HSE06 ΔSCF on r2SCAN+rVV10 geometries run on pristine β-Ga2O3(010), Cl atom (bonded to 2 Ga of the surface) of the adsorbed product of the step HfCl4 → HfCl3* + Cl*, at a coverage of 0.73/nm² (remark: its lab check passed, but had no case like this; the surface is metastable, as it has a lower form; the product may have lower forms) finished: Cl 2p3/2 BE (vs. E_vac of the adsorbate-free surface, one-point calibration to experiment) = 205.41 eV
PBEsol ΔSCF on r2SCAN+rVV10 geometries run on clean Mo(110) surface, Cl atom (bonded to 3 Mo of the surface; one of 3 alike) of reacted Si(nPr)Cl3 (split into C3H7Si (on Mo) and 3 × Cl (on Mo)), at a coverage of 0.89/nm² (remark: its lab check passed, but had no case like this; other products may be lower) finished: Cl 2p3/2 BE (vs. EF, one-point calibration to experiment) = 199.34 eV
RPBE ΔSCF on r2SCAN+rVV10 geometries run on Ru(0001), with a quarter layer of O in hcp hollows (2×2), Cl atom (bonded to Al; one of 2 alike) of intact adsorbed AlCl3, coverage 0.99 per nm² (remark: its lab check passed, but had no case like this) finished: Cl 2p3/2 BE (vs. EF, one-point calibration to experiment) = 198.76 eV
r2SCAN ΔSCF on r2SCAN+rVV10 geometries run on fluorinated (-111) surface of monoclinic HfO2 with 18.3 F atoms per nm², Cl atom (bonded to Mo; one of 2 alike) of intact adsorbed MoO2Cl2, at a coverage of 0.76/nm² (remark: its lab check passed, but had no case like this; the surface is metastable, as it has a lower form; a bond of the surface opens) finished: Cl 2p3/2 BE (vs. E_vac of the adsorbate-free surface, one-point calibration to experiment) = 206.11 eV
PBEsol ΔSCF on r2SCAN+rVV10 geometries run on clean (010) face of orthorhombic NiSi (Pnma, shortest axis b), Cl atom (bonded to Si of the surface; one of 2 alike) of reacted Cl2 (split into 2 × Cl (on Si)), at a coverage of 0.89/nm² (remark: its lab check passed, but had no case like this; the thin slab distorts; the surface is metastable, as it has a lower form; other products may be lower) finished: Cl 2p3/2 BE (vs. EF, one-point calibration to experiment) = 198.63 eV
HSE06 ΔSCF on r2SCAN+rVV10 geometries run on clean Si(100)-p(2×2) with buckled dimers, Cl atom (bonded to B; one of 3 alike) of intact adsorbed BCl3, at a coverage of 0.85/nm² (remark: its lab check passed, but had no case like this; at best metastable, as a reacted form is lower) finished: Cl 2p3/2 BE (vs. E_vac of the adsorbate-free surface, one-point calibration to experiment) = 203.18 eV
HSE06 ΔSCF on r2SCAN+rVV10 geometries run on α-cristobalite SiO2(101) with 4.9 single silanols per nm², Cl atom (in Cl2H2HfN; bonded to Hf; one of 2 alike) of the adsorbed product of the step O-HfCl3* + NH3 → O-HfCl2(NH2)* + HCl (earlier: HfCl4 binds at O-H and loses Cl as HCl), coverage 0.61 per nm² (remark: its lab check passed, but had no case like this; the product may have lower forms) finished: Cl 2p3/2 BE (vs. E_vac of the adsorbate-free surface, one-point calibration to experiment) = 204.79 eV
PBEsol ΔSCF on r2SCAN+rVV10 geometries run on a-Al2O3 (7.2 OH/nm²), Cl atom (bonded to Hf; accepting an H bond from O; Cl-Hf 2.47 Å; one of 2 alike) of intact adsorbed HfCl4, at a coverage of 0.90/nm² (remark: its lab check passed, but had no case like this; one small patch, and a learned potential made the glass; the surface is metastable, as it has a lower form; a bond of the surface opens) finished: Cl 2p3/2 BE (vs. E_vac of the adsorbate-free surface, one-point calibration to experiment) = 202.96 eV
r2SCAN ΔSCF on r2SCAN+rVV10 geometries run on RuAl(110) (clean surface), Cl atom (in Cl2Si; bonded to Si; one of 2 alike) of reacted Si2Cl6 (split into Cl3Si2 (on Ru) and 3 × Cl (on Al and Ru)), at a coverage of 1.00/nm² (remark: its lab check passed, but had no case like this; other products may be lower) finished: Cl 2p3/2 BE (vs. EF, one-point calibration to experiment) = 198.73 eV
PBEsol ΔSCF on r2SCAN+rVV10 geometries run on clean Ir(111) surface, Cl atom (bonded to Si, and to Ir of the surface; Cl-Si 2.43 Å, Cl-surface Ir 2.42 Å; one of 2 alike) of intact adsorbed SiHCl3, at a coverage of 0.98/nm² (remark: its lab check passed, but had no case like this; partly dissociated, with a bond stretched by over 18%; at best metastable, as a reacted form is lower) finished: Cl 2p3/2 BE (vs. EF, one-point calibration to experiment) = 198.18 eV
RPBE ΔSCF on r2SCAN+rVV10 geometries run on clean Al(111) surface, Cl atom (in Cl4Mo; bonded to Mo; one of 2 alike) of the adsorbed product of the step MoCl5 → MoCl4* + Cl*, at a coverage of 0.91/nm² (remark: its lab check passed, but had no case like this; the product may have lower forms) finished: Cl 2p3/2 BE (vs. EF, one-point calibration to experiment) = 198.11 eV
HSE06 ΔSCF on r2SCAN+rVV10 geometries run on amorphous InGaZnO4 with 6.9 OH per nm², Cl atom (bonded to Ga; accepting an H bond from O; one of 2 alike) of intact adsorbed GaCl3, coverage 0.86 per nm² (remark: its lab check passed, but had no case like this; one small patch, and a learned potential made the glass; the surface is metastable, as it has a lower form; at best metastable, as a reacted form is lower) finished: Cl 2p3/2 BE (vs. E_vac of the adsorbate-free surface, one-point calibration to experiment) = 204.45 eV